DFT results

Compound  Symmetry  System  Functional  Remark  Maximum zone-center phonon frequency (no LO-TO splitting) [cm-1]
YNiB₂  Amm2  pressure: 4 GPa  HISS  without LO-TO splitting  1083